First-principles data

crystal & space group & case & theory & remark & result \\
\hline
zinc-blende BP & - & Co interstitial, defect charge +1, spin moment 2 μ$_{B}$, phonon-electron scattering not included & r2SCAN + T-matrix and Boltzmann transport & this method missed its lab check on dopants that give free carriers; leaves out scattering by the defect's spin or reorientation & threshold defect concentration (lowering the lattice thermal conductivity at 300 K by 10%) 2e+18 cm⁻³; threshold defect concentration (lowering the lattice thermal conductivity at 300 K by 50%) 4.5e+19 cm⁻³ \\
B3 AlAs & - & P interstitial, q = -1, without phonon-carrier scattering & PBEsol (partly with r2SCAN force constants) + T-matrix and Boltzmann transport & the same calculation in r2SCAN missed its lab check on dopants that give free carriers; the defect's scattering is probably a little low; from a small supercell, whose images affect the defect strongly & threshold defect concentration (lowering the lattice thermal conductivity at 300 K by 10%) 3.1e+18 cm⁻³; threshold defect concentration (lowering the lattice thermal conductivity at 300 K by 50%) 4.2e+19 cm⁻³ \\
β-Ga2O3 & C2/m & Ir on Ga's site, octahedral Ga site, neutral, averaged over directions & PBEsol (partly with r2SCAN force constants) + T-matrix and Boltzmann transport & the same calculation in r2SCAN missed its lab check & threshold defect concentration (lowering the lattice thermal conductivity at 300 K by 10%) 1e+20 cm⁻³ \\
c-In$_{2}$O$_{3}$ & - & Ba dopant on an In site, In site with S$_{6}$ symmetry, charge state -1, free-carrier scattering neglected & PBEsol (partly with r2SCAN force constants) + T-matrix and Boltzmann transport & the same calculation in r2SCAN missed its lab check on dopants that give free carriers; the defect's scattering is probably a little low; rough, as an atom is too loosely held to be harmonic & threshold defect concentration (lowering the lattice thermal conductivity at 300 K by 10%) 1.4e+19 cm⁻³; threshold defect concentration (lowering the lattice thermal conductivity at 300 K by 50%) 4.3e+20 cm⁻³ \\
ZnInGaO$_{4}$ & R3m & Na dopant on an In site, charge-neutral defect, ordered configuration, averaged over crystal directions & PBEsol (partly with r2SCAN force constants) + T-matrix and Boltzmann transport & the same calculation in r2SCAN missed its lab check; the real, disordered material conducts heat much less well & threshold defect concentration (lowering the lattice thermal conductivity at 300 K by 10%) 1.6e+19 cm⁻³; threshold defect concentration (lowering the lattice thermal conductivity at 300 K by 50%) 2.6e+20 cm⁻³ \\
wurtzite ZnO & - & N dopant on an O site, charge state 0, 1 unpaired electron, isotropic average & HSE06 (partly with r2SCAN force constants) + T-matrix and Boltzmann transport & the same calculation in r2SCAN missed its lab check; leaves out scattering by the defect's spin or reorientation; the change in the bonds probably reaches beyond the atoms calculated & threshold defect concentration (lowering the lattice thermal conductivity at 300 K by 10%) 1.9e+19 cm⁻³; threshold defect concentration (lowering the lattice thermal conductivity at 300 K by 50%) 2.7e+20 cm⁻³ \\
4H-SiC & P6$_{3}$mc & Y dopant on a Si site, 4H structure, k site of the Si sublattice, charge-neutral defect, 1 unpaired spin, mean over crystal directions & HSE06 (partly with r2SCAN force constants) + T-matrix and Boltzmann transport & the same calculation in r2SCAN missed its lab check; leaves out scattering by the defect's spin or reorientation; rough, as its electronic state depends on the k-points & threshold defect concentration (lowering the lattice thermal conductivity at 300 K by 10%) 1.2e+18 cm⁻³; threshold defect concentration (lowering the lattice thermal conductivity at 300 K by 50%) 2.9e+19 cm⁻³ \\
wurtzite GaN & - & Ni dopant on a Ga site, q = -1, 2 unpaired e⁻, directional avg., excl. free-carrier scattering & PBEsol (partly with r2SCAN force constants) + T-matrix and Boltzmann transport & the same calculation in r2SCAN missed its lab check on dopants that give free carriers; the defect's scattering is probably a little low; leaves out scattering by the defect's spin or reorientation; from a small supercell, whose images affect the defect strongly; sensitive to a small gap between the defect's levels & threshold defect concentration (lowering the lattice thermal conductivity at 300 K by 10%) 6.8e+18 cm⁻³; threshold defect concentration (lowering the lattice thermal conductivity at 300 K by 50%) 9.1e+19 cm⁻³ \\
periclase (MgO) & - & Bi dopant on a Mg site, q = +3, without phonon-carrier scattering & PBEsol (partly with r2SCAN force constants) + T-matrix and Boltzmann transport & the same calculation in r2SCAN missed its lab check on dopants that give free carriers; the defect's scattering is probably a little low & threshold defect concentration (lowering the lattice thermal conductivity at 300 K by 10%) 1.2e+19 cm⁻³; threshold defect concentration (lowering the lattice thermal conductivity at 300 K by 50%) 1.6e+20 cm⁻³ \\
zinc-blende GaAs & F$\bar{4}$3m & Hf dopant on a Ga site, zero net charge, N↑ − N↓ = 1 & HSE06 (partly with r2SCAN force constants) + T-matrix and Boltzmann transport & the same calculation in r2SCAN missed its lab check; leaves out scattering by the defect's spin or reorientation; from a small supercell, whose images affect the defect strongly; the force constants are rough & threshold defect concentration (lowering the lattice thermal conductivity at 300 K by 10%) 4.6e+18 cm⁻³; threshold defect concentration (lowering the lattice thermal conductivity at 300 K by 50%) 9.2e+19 cm⁻³ \\
baddeleyite-type HfO$_{2}$ & - & N dopant on an O site, O3c site, q = +4, 1 unpaired e⁻, off-site N (interstitial-like, next to a vacancy), no phonon–free-carrier scattering, orientation-averaged & PBEsol (partly with r2SCAN force constants) + T-matrix and Boltzmann transport & the same calculation in r2SCAN missed its lab check on dopants that give free carriers; the defect's scattering is probably a little low; leaves out scattering by the defect's spin or reorientation; the host's anharmonic force constants fit less well than usual & threshold defect concentration (lowering the lattice thermal conductivity at 300 K by 10%) 2.5e+19 cm⁻³; threshold defect concentration (lowering the lattice thermal conductivity at 300 K by 50%) 3.7e+20 cm⁻³ \\
cubic BAs & F$\bar{4}$3m & Ti interstitial, defect charge +1, spin moment 3 μ$_{B}$, phonon-electron scattering not included & PBEsol (partly with r2SCAN force constants) + T-matrix and Boltzmann transport & the same calculation in r2SCAN missed its lab check on dopants that give free carriers; leaves out scattering by the defect's spin or reorientation & threshold defect concentration (lowering the lattice thermal conductivity at 300 K by 10%) 3.3e+17 cm⁻³; threshold defect concentration (lowering the lattice thermal conductivity at 300 K by 50%) 3.7e+18 cm⁻³ \\